DFT results

## potassium lead protactinium sulfide (K₃Pb₂PaS₆) in C2/m
r2SCAN+rVV10 results
E(VB) − E(VB−1): 0.52 eV

## Ag₂HgGeTe₂S₂ in C2
r2SCAN+rVV10 results
E(VB) − E(VB−1): 0.01 eV

## C₁₆H₁₆N₂O₄ in P-1
r2SCAN+rVV10 results
E(VB) − E(VB−1): 0.00 eV

## ordered Ba₀.₂₅Sr₀.₂₅Ca₀.₅S in Imma
r2SCAN+rVV10 results
E(VB) − E(VB−1): 0.00 eV

## rubidium silver actinium fluoride (RbAgAc₂F₈) in Pmmm
r2SCAN meta-GGA results
E(VB) − E(VB−1): 0.00 eV

## K2CeSi6O15 in C2/c
r2SCAN meta-GGA results
E(VB) − E(VB−1): 0.00 eV

## potassium lithium lanthanum bromide (KLi₂LaBr₆) in R3
r2SCAN+rVV10 results
E(VB) − E(VB−1): 0.00 eV

## Zr2ON2 in P1
r2SCAN meta-GGA results
E(VB) − E(VB−1): 0.15 eV

## strontium actinium gallium oxide (Sr₂AcGaO₅) in I4/mcm
r2SCAN meta-GGA results
E(VB) − E(VB−1): 0.00 eV

## sodium copper hafnium selenide (NaCuHf₂Se₅) in Cmcm
r2SCAN meta-GGA results
E(VB) − E(VB−1): 0.21 eV

## Ag₃ClF₂ in Pmmn
r2SCAN meta-GGA results
E(VB) − E(VB−1): 0.00 eV

## Sr₃Sc₂(SeO₃)₆ in R-3c
r2SCAN meta-GGA results
E(VB) − E(VB−1): 0.00 eV

## NaBaBS3 in C2/m
r2SCAN meta-GGA results
E(VB) − E(VB−1): 0.06 eV

## NaLiSr2H6 in Fm-3m
r2SCAN meta-GGA results
E(VB) − E(VB−1): 1.83 eV

## sodium vanadium oxide (Na₃V₅O₁₄) in P31m
r2SCAN meta-GGA results
E(VB) − E(VB−1): 0.00 eV

## ZnSnGe₂O₆ in C2/c
r2SCAN meta-GGA results
E(VB) − E(VB−1): 0.38 eV

## cesium zirconium selenide (Cs₄Zr₃Se₁₄) in C2/c
r2SCAN+rVV10 results
E(VB) − E(VB−1): 0.00 eV

## calcium titanium oxide (Ca₃Ti₂O₇) in Cmcm
r2SCAN meta-GGA results
E(VB) − E(VB−1): 0.00 eV

## rubidium silver zinc fluoride (RbAg₃Zn₄F₁₂) in Im-3
r2SCAN meta-GGA results
E(VB) − E(VB−1): 0.00 eV

## Cs2LiGaCl6 in P-3m1
r2SCAN+rVV10 results
E(VB) − E(VB−1): 0.06 eV

## ordered Rb₀.₅Na₀.₅TlBr₂ in P2/m
r2SCAN+rVV10 results
E(VB) − E(VB−1): 0.51 eV

## Hf-Pd-Ga-Bi compound Hf₂Pd₂GaBi in I-42d
r2SCAN meta-GGA results
E(VB) − E(VB−1): 0.00 eV

## PbHg₂TeO₆ in R-3
r2SCAN meta-GGA results
E(VB) − E(VB−1): 0.80 eV

## Sm2HfS5 in Pnma
r2SCAN meta-GGA results
E(VB) − E(VB−1): 0.17 eV